First-principles data

HSEsol gives Mg2Ge2As3P (C2) (remark: doubtful: it includes the strain energy of another functional's geometry) an energy of mixing from MgGeP2 and MgGeAs2 in the I-42d structure of 2.004 meV/atom.